the Ce(C6H4O2)2(OH)(H2O)²⁻ ion in water solution (roughly trigonal prismatic, doublet, ligand bound by 4 phenolic O; ligand, in any protonation state: catecholate) was studied in B3LYP-D4/C-PCM with 12 explicit outer waters, where its mean bond length from Ce to the ligand's phenolic O equals 2.436 Å, its mean bond length from Ce to hydroxide equals 2.389 Å, its mean bond length from Ce to water equals 2.625 Å, its number of hydrogen bonds donated to the outer waters equals 3 and its number of hydrogen bonds accepted from the outer waters equals 10.